Calculated properties

formula	space group	theory	energy separation between the two highest valence bands [eV]
InMgAg₂F₇ weberite	-	r²SCAN	0.00
Mg₂AlPaS₆ (magnesium aluminum protactinium sulfide)	No. 146	r²SCAN	0.09
Ce₂SbON	No. 119	r²SCAN	0.00
LiPbVO₅ (lithium lead vanadium oxide)	No. 15	r²SCAN	0.02
K₃IrCl₆ (potassium iridium chloride)	No. 14	r2SCAN+rVV10	0.00
Cs3RbHg2Sn2	Pm	r²SCAN	0.50
NaYIn₂Br₆ (sodium yttrium indium bromide)	No. 146	r2SCAN+rVV10	0.02
K₄Mg₃H₁₀ (potassium magnesium hydride)	No. 139	r²SCAN	0.15
Ag₇PSe₆ argyrodite	-	r²SCAN	0.00
RbNa₂Tl₃Cl₆ (rubidium sodium thallium chloride)	No. 12	r2SCAN+rVV10	0.26
Cs₄BiPa₃O₁₂ (cesium bismuth protactinium oxide)	No. 229	r²SCAN	0.00
BaCuPaS₄ (barium copper protactinium sulfide)	No. 11	r²SCAN	0.07
LaMgReO6	P312	r²SCAN	0.09
Ba₃AgF₇ (barium silver fluoride)	No. 63	r²SCAN	0.27
Ra₂MgF₆ (radium magnesium fluoride)	No. 139	r²SCAN	0.00
AuInS₂ (gold indium sulfide)	No. 166	r²SCAN	0.65
CeTh4O10	R-3m	r²SCAN	0.02
Ga3O3(AsO4)	R3m	r²SCAN	0.00
C₁₈H₁₀O₃S₃	No. 2	r2SCAN+rVV10	0.10
Bi3NF6	Pbcm	r²SCAN	0.00
ScBi₂O₄I	No. 123	r²SCAN	0.30
alpha-ZrS₂O₈	-	r²SCAN	0.00
Rb₂CaZn₂O₄ (rubidium calcium zinc oxide)	No. 12	r²SCAN	0.00
MgZn4(Se2O4)(Se2O5)2(SeO3)2	P1	r²SCAN	1.07
KPO₃	No. 62	r²SCAN	0.00
Sr₂ZrSnO₆ (strontium zirconium tin oxide)	No. 14	r²SCAN	0.00
C6H8Cl2N2Pd	P2/c	r2SCAN+rVV10	0.93
SrRh₂P₄O₁₄	No. 2	r²SCAN	0.08
C₁₃H₁₂Cl₃N₃Zn	No. 2	r2SCAN+rVV10	0.15
C₁₈H₁₅AlCl₃P	No. 2	r2SCAN+rVV10	0.00
KSnAsS5	Pbam	r2SCAN+rVV10	0.00
C4H14F5N2Sc	Ibam	r2SCAN+rVV10	0.00